formula	space group	case	method	remark	result
ZnTe	F-43m	Mg on Zn's site, neutral, 1e20 defects/cm³	PBEsol (partly with r2SCAN force constants) + T-matrix and Boltzmann transport	the same calculation in r2SCAN missed its lab check; the change in the bonds probably reaches beyond the atoms calculated	phonon thermal conductivity at 300 K with the defect's mass mismatch but unchanged force constants 20.5 W/mK; LTC at 300 K with the defect modelled solely by changes in interatomic force constants 17.7 W/mK
wurtzite GaN	P63mc	La on Ga's site, charge +1, 1 unpaired electron, no free-carrier scattering, 1e20 defects/cm³, averaged over directions	HSE06 (partly with r2SCAN force constants) + T-matrix and Boltzmann transport	the same calculation in r2SCAN missed its lab check on dopants that give free carriers; the defect's scattering is probably a little low; leaves out scattering by the defect's spin or reorientation; rough, as its electronic state depends on the k-points	LTC at 300 K with the defect modelled solely by changes in interatomic force constants 84.7 W/mK
4H-SiC	P63mc	Cu on Si's site, 4H polytype, hexagonal (h) Si site, charge -2, 1 unpaired electron, no free-carrier scattering, averaged over directions	PBEsol (partly with r2SCAN force constants) + T-matrix and Boltzmann transport	the same calculation in r2SCAN missed its lab check on dopants that give free carriers; the defect's scattering is probably a little low; leaves out scattering by the defect's spin or reorientation; rough, as its electronic state depends on the k-points; sensitive to a small gap between the defect's levels	κL at 300 K with 1 × 10¹⁷ defects/cm³ 421 W/mK; κL at 300 K with 1 × 10¹⁸ defects/cm³ 388 W/mK; κ_lat(300 K) at a defect concentration of 1×10¹⁹ cm⁻³ 283 W/mK; phononic thermal conductivity at 300 K with 1 × 10²⁰ defects per cubic centimeter 141 W/mK
wurtzite AlN	-	chromium atom occupying an aluminum lattice site, 1×10^20 uncharged defects per cm³, each with 3 unpaired electrons	r2SCAN + T-matrix and Boltzmann transport	this method missed its lab check; leaves out scattering by the defect's spin or reorientation	lattice thermal conductivity perpendicular to the c axis at 300 K 142 W/mK; lattice contribution to the thermal conductivity in the c direction at 300 K 149 W/mK
cubic BAs	F-43m	interstitial Ti, charge +1, 3 unpaired electrons, no free-carrier scattering, 1e20 defects/cm³	r2SCAN + T-matrix and Boltzmann transport	this method missed its lab check on dopants that give free carriers; leaves out scattering by the defect's spin or reorientation	κL (300 K, massless defect, IFC perturbation only) 133 W/mK
ZnInGaO4	R3m	sulfur atom occupying an oxygen lattice site, ordered cell, site: O, coordination: 1 Ga + 3 Zn, charge: 0, defect conc.: 1E+20 cm-3	r2SCAN + T-matrix and Boltzmann transport	this method missed its lab check; the real, disordered material conducts heat much less well	lattice contribution to the thermal conductivity in the c direction at 300 K 16.1 W/mK
β-Si3N4	-	zinc atom occupying a silicon lattice site, 1×10^20 uncharged defects per cm³, each with 2 unpaired electrons	r2SCAN + T-matrix and Boltzmann transport	this method missed its lab check; leaves out scattering by the defect's spin or reorientation; may not be converged in the phonon mesh; this method makes the pure crystal's conductivity far too high; the force constants are rough; sensitive to a small gap between the defect's levels	lattice thermal conductivity perpendicular to the c axis at 300 K 53.9 W/mK; lattice contribution to the thermal conductivity in the c direction at 300 K 93.9 W/mK
GaSb-I	-	interstitial magnesium, 1×10²⁰ cm⁻³ of defects in the +2 charge state, neglecting phonon-carrier scattering	r2SCAN + T-matrix and Boltzmann transport	this method missed its lab check on dopants that give free carriers; the defect's scattering is probably a little low	lattice thermal conductivity at 300 K with a boundary scattering length of 20 nm 3.76 W/mK; lattice thermal conductivity at 300 K with a boundary scattering length of 100 nm 8.26 W/mK; lattice thermal conductivity at 300 K with a boundary scattering length of 1000 nm 17.8 W/mK
zinc-blende InAs	F-43m	Co on In's site, charge -1, 3 unpaired electrons, no free-carrier scattering, 1e20 defects/cm³	r2SCAN + T-matrix and Boltzmann transport	this method missed its lab check on dopants that give free carriers; the defect's scattering is probably a little low; leaves out scattering by the defect's spin or reorientation; the host's gap nearly or wholly closes in this functional	LTC at 300 K with the defect modelled solely by changes in interatomic force constants 20.4 W/mK
rutile SnO2	P42/mnm	interstitial Li, charge +1, no free-carrier scattering, 1e20 defects/cm³, averaged over directions	PBEsol (partly with r2SCAN force constants) + T-matrix and Boltzmann transport	the same calculation in r2SCAN missed its lab check on dopants that give free carriers; the defect's scattering is probably a little low	lattice thermal conductivity at 300 K with a boundary scattering length of 20 nm 9.79 W/mK; lattice thermal conductivity at 300 K with a boundary scattering length of 100 nm 17.6 W/mK; lattice thermal conductivity at 300 K with a boundary scattering length of 1000 nm 26.7 W/mK
BN	F-43m	Fe on B's site, charge -2, 3 unpaired electrons, no free-carrier scattering, 1e20 defects/cm³	r2SCAN + T-matrix and Boltzmann transport	this method missed its lab check on dopants that give free carriers; leaves out scattering by the defect's spin or reorientation	phonon thermal conductivity at 300 K with the defect's mass mismatch but unchanged force constants 379 W/mK
bixbyite In2O3	-	nickel atom occupying an indium lattice site, S6-symmetric In site, charge -1, 2 unpaired electrons, free-carrier scattering excluded, 1×10²⁰ defects cm⁻³	r2SCAN + T-matrix and Boltzmann transport	this method missed its lab check on dopants that give free carriers; the defect's scattering is probably a little low; leaves out scattering by the defect's spin or reorientation	LTC at 300 K with the defect modelled solely by changes in interatomic force constants 13.1 W/mK
wurtzite ZnO	P63mc	Br on O's site, charge +1, no free-carrier scattering, averaged over directions	PBEsol (partly with r2SCAN force constants) + T-matrix and Boltzmann transport	the same calculation in r2SCAN missed its lab check on dopants that give free carriers; the defect's scattering is probably a little low	κL at 300 K with 1 × 10¹⁷ defects/cm³ 46.3 W/mK; κL at 300 K with 1 × 10¹⁸ defects/cm³ 45.8 W/mK; κ_lat(300 K) at a defect concentration of 1×10¹⁹ cm⁻³ 42.0 W/mK; phononic thermal conductivity at 300 K with 1 × 10²⁰ defects per cubic centimeter 29.1 W/mK; lattice thermal conductivity (LTC) with 1 × 10^21 defects/cm^3 at T = 300 K 12.9 W/mK
α-Al2O3	R-3c	Zr on Al's site, neutral, 1 unpaired electron, 1e20 defects/cm³, averaged over directions	HSE06 (partly with r2SCAN force constants) + T-matrix and Boltzmann transport	the same calculation in r2SCAN missed its lab check; leaves out scattering by the defect's spin or reorientation	lattice thermal conductivity at 300 K with a boundary scattering length of 20 nm 10.3 W/mK; lattice thermal conductivity at 300 K with a boundary scattering length of 100 nm 15.4 W/mK; lattice thermal conductivity at 300 K with a boundary scattering length of 1000 nm 21.8 W/mK
beta-Ga2O3	C2/m	interstitial Fe, charge +3, 5 unpaired electrons, no free-carrier scattering, 1e20 defects/cm³, axes b < c < a	r2SCAN + T-matrix and Boltzmann transport	this method missed its lab check on dopants that give free carriers; the defect's scattering is probably a little low; leaves out scattering by the defect's spin or reorientation	lattice thermal conductivity κ_lat in the [100] direction at 300 K 9.64 W/mK; lattice thermal conductivity along the b axis at 300 K 14.0 W/mK; lattice thermal conductivity κL along c* at 300 K 12.3 W/mK
C	Fd-3m	interstitial Fe, charge +2, no free-carrier scattering, 1e20 defects/cm³	HSE06 (partly with r2SCAN force constants) + T-matrix and Boltzmann transport	the same calculation in r2SCAN missed its lab check on dopants that give free carriers; from a small supercell, whose images affect the defect strongly	κL (300 K, massless defect, IFC perturbation only) 389 W/mK
hexagonal InN	-	carbon atom occupying an indium lattice site, q = +1, C displaced from the lattice site, without electron-phonon scattering, isotropic average	r2SCAN + T-matrix and Boltzmann transport	this method missed its lab check on dopants that give free carriers; the defect's scattering is probably a little low; rough, as it's largely extrapolated to long waves	lattice thermal conductivity (LTC) with 1 × 10^21 defects/cm^3 at T = 300 K 7.28 W/mK
cubic InP	F-43m	interstitial aluminum, q = +2, S = 1/2, n_def = 1 × 10²⁰ cm⁻³, no scattering by free electrons or holes	r2SCAN + T-matrix and Boltzmann transport	this method missed its lab check on dopants that give free carriers; the defect's scattering is probably a little low; leaves out scattering by the defect's spin or reorientation	lattice thermal conductivity at 300 K with a boundary scattering length of 20 nm 3.32 W/mK; lattice thermal conductivity at 300 K with a boundary scattering length of 100 nm 6.78 W/mK; lattice thermal conductivity at 300 K with a boundary scattering length of 1000 nm 14.3 W/mK
zinc blende BP	F-43m	interstitial nickel, q = +1, S = 1/2, n_def = 1 × 10²⁰ cm⁻³, no scattering by free electrons or holes	r2SCAN + T-matrix and Boltzmann transport	this method missed its lab check on dopants that give free carriers; leaves out scattering by the defect's spin or reorientation; sensitive to a small gap between the defect's levels	κL (300 K, massless defect, IFC perturbation only) 190 W/mK